## dizirconium silicide (space group I4/mcm), (001) plane strained biaxially by +3%
PET-MAD-S 1.6 (machine-learned potential) results
total energy per atom referenced to zero strain: 25.23 meV/atom
mean in-plane stress σ_∥ (positive = tensile): 6.805 GPa

## rock-salt caesium fluoride (space group Fm-3m), (001) plane strained biaxially by +3%
r2SCAN results
total energy per atom referenced to zero strain: 6.769 meV/atom
mean in-plane stress σ_∥ (positive = tensile): 1.412 GPa

## TaVO5 (space group P21/m), (001) plane strained biaxially by +1.2%
PET-OMAD-S+D3(BJ) (machine-learned potential) results
total energy per atom referenced to zero strain: 3.047 meV/atom
mean in-plane stress σ_∥ (positive = tensile): 3.517 GPa

## Co3Cu3Sn2 (space group Pmm2), +2.4% uniaxial deformation along [100], cell otherwise fixed
SevenNet-0 (machine-learned potential) results
total energy per atom referenced to zero strain: 3.744 meV/atom
σ (uniaxial, tension positive): 3.519 GPa

## Cd3SSeTe (space group P3m1), (11-20) plane strained biaxially by -3%
Stillinger-Weber (force field) results
total energy per atom referenced to zero strain: 16.57 meV/atom
mean in-plane stress σ_∥ (positive = tensile): -3.166 GPa

## magnesite (magnesium carbonate), +1.2% strain applied along the [11-20] axis
PET-OMat-S (machine-learned potential) results
total energy per atom referenced to zero strain: 0.935 meV/atom
σ (uniaxial, tension positive): 2.502 GPa

## EuNi2As2 (space group I4/mmm), (001) plane strained biaxially by +1.6%
SevenNet-l3i5 (machine-learned potential) results
total energy per atom referenced to zero strain: 2.611 meV/atom
mean in-plane stress σ_∥ (positive = tensile): 1.567 GPa

## BaSrZr2O6 (space group P4/mmm), (001) plane strained biaxially by -2%
PET-OMAD-S (machine-learned potential) results
total energy per atom referenced to zero strain: 13.58 meV/atom
mean in-plane stress σ_∥ (positive = tensile): -7.923 GPa

## scandium orthotantalate (space group Cmmm), (001) plane strained biaxially by -0.8%
MACE-MPA-0+D3(BJ) (machine-learned potential) results
total energy per atom referenced to zero strain: 1.761 meV/atom
mean in-plane stress σ_∥ (positive = tensile): -2.981 GPa

## In5AlN6 (space group P-4m2), (001) plane strained biaxially by +2.25%
LDA results
total energy per atom referenced to zero strain: 6.090 meV/atom
mean in-plane stress σ_∥ (positive = tensile): 2.971 GPa

## MnCoSeTe (space group P3m1), +0.5% strain applied along the [0001] axis
PET-OMat-S (machine-learned potential) results
total energy per atom referenced to zero strain: 0.086 meV/atom
σ (uniaxial, tension positive): 0.298 GPa

## FeB-type hafnium monosilicide (space group Pnma), +2% uniaxial deformation along [100], cell otherwise fixed
MACE-MPA-0 (machine-learned potential) results
total energy per atom referenced to zero strain: 5.269 meV/atom
σ (uniaxial, tension positive): 4.804 GPa

## Sr2FeO3Cl (space group P4/nmm), -3% uniaxial strain along [110]
PET-OMat-S (machine-learned potential) results
total energy per atom referenced to zero strain: 7.557 meV/atom
σ (uniaxial, tension positive): -4.904 GPa

## Pt3Sb (space group I4/mmm), +1.5% shear strain between [100] and [001]
PBEsol results
total energy per atom referenced to zero strain: 0.661 meV/atom
shear stress σ_s: 0.842 GPa

## Al2B3N2P3 (space group Cm), -1.5% uniaxial strain along [010]
MACE-MPA-0 (machine-learned potential) results
total energy per atom referenced to zero strain: 1.170 meV/atom
σ (uniaxial, tension positive): -1.997 GPa

## Na4CaCS (space group P-6m2), applied [11-20]–[0001] shear of +4.5%
PBEsol results
total energy per atom referenced to zero strain: 1.186 meV/atom
shear stress σ_s: 0.369 GPa